Simulation summary

Formula  Symmetry  Case  measured  Functional  Remark  Result
Cu3Au-type VPt3  -  tungsten substituting for platinum, 1 in 24  -  DFT-PBEsol  -  substitution energy E_sub 0.37 eV
wurtzite CdSe  -  tellurium substituting for cadmium, 1 in 18  undoped CdSe (P63mc): band gap = 1.7 eV (300 K)  DFT-HSE06  -  computed largest gap near EF 1.028 eV; computed energy gap between occupied and unoccupied states 1.028 eV
Ba1 Bi1 H1 Mg1(11-20) slab  P3m1, No. 156  4.8 Å film  -  DFT-PBEsol  -  conduction band minimum below the vacuum level 2.80 eV
Ba2TaAs3  Cmcm  (100) surface, 19.2 Å film  -  HISS  doubtful  N(E) within ~0.2 eV of EF 0.243 states/eV per atom
Cd4 S1 Te4 Zn1(11-20) slab  R3m, No. 160  8.9 Å film  -  DFT (LDA)  -  valence band maximum below the vacuum level 5.51 eV
In4GaAlAs6  Pm  neutral Al interstitial, 24-atom cell  -  DFT-HSE06  -  computed largest gap near EF 0.621 eV; computed energy gap between occupied and unoccupied states 0.000 eV
Cu2 Ge1 Se1 Te2(010) slab  Imm2, No. 44  12.3 Å film  -  DFT-HSE06  -  work function Φ 5.11 eV
As1 S5 Sc6  C2/m, No. 12  -  -  DFT-HSE06  -  N(E) within ~0.4 eV of EF 0.388 states/eV per atom